Simulation summary

crystal & case & functional & remark & Zn 1s XPS binding energy shift (initial-state approximation) referenced to the mean of all Zn sites in the defect-free film [eV] & change in the atom's initial-state Zn 1s binding energy on introducing the defect [eV] \\
\hline
amorphous In-Zn oxide (In:Zn = 1:5) & Zn atom (bonded to 3 O and 1 H; to 4 O without the defect; 1.82 Å from the defect) at an O vacancy holding one H (charge -1; as H on metal; the missing O was bonded to 1 In and 3 Zn; nearest metals Zn at 1.8 Å, Zn at 2.0 Å, Zn at 2.2 Å, In at 2.7 Å and Zn at 3.0 Å) & r2SCAN meta-GGA & not checked against measurements; a learned potential made the glass; it may ionize in a larger cell; metals trap two of the electrons, and in HSE06 such forms are almost never as stable as charge +1; includes a lasting rearrangement of the glass; without the cell's charged background, about 0.2 eV higher per unit of positive charge; with the core hole its sign may differ & 0.69 & 0.56 \\